DFT results

ScNbCo2Sb2 in Pmn2_1, (010) facet, d_slab = 8.4 Å; HSE06 hybrid DFT; computed smallest direct gap: 0.536 eV
rhombohedral BTO in R3m, point defect Pt(Ti), 1/9 substitution; DFT (PBEsol); substitution energy: 7.91 eV
TiMnCo2 in P4/mmm; PET-OMat-S (machine-learned potential); volume: 12.5 Å³/atom
KV3Sb5 in P6/mmm, neutral Sb vacancy (6-fold site), 27-atom cell, from the pure elements; HSE06 hybrid DFT (remark: doubtful: it includes the strain energy of another functional's geometry); defect formation energy: 3.02 eV
TaIrZn2 in F-43m, (110) facet, d_slab = 6.5 Å; r2SCAN meta-GGA; work function: 4.58 eV
Mo2RuAl5 in P4/mmm, point defect Pd(Ru), 1/4 substitution; r2SCAN meta-GGA; substitution energy: -0.83 eV
ordered Mg2SeI1.5Br0.5 in Cm; rVV10; bulk modulus: 27 GPa
HfPd3 in R-3m, (0001) facet, d_slab = 18.3 Å; r2SCAN meta-GGA (remark: doubtful); work function: 4.82 eV
RbNa2As in Pmmn; PET-MAD-S 1.6 (machine-learned potential) (remark: doubtful: it relaxed to a cell whose proportions differ from the given one's by over 8%); volume: 31.0 Å³/atom
Cu2CdSnTe4 in I-42m; B3LYP (remark: doubtful); computed widest gap near the Fermi level: 0.832 eV
In4Au3SnBi in P3m1, point defect Ge(In) (site 4 of 4), 1/16 substitution; rev-vdW-DF2 (remark: doubtful: it includes the strain energy of another functional's geometry); substitution energy: 0.44 eV
SrPtPd2As in C2/m; AM05; density of states within about 0.4 eV of the Fermi level: 0.469 states/eV per atom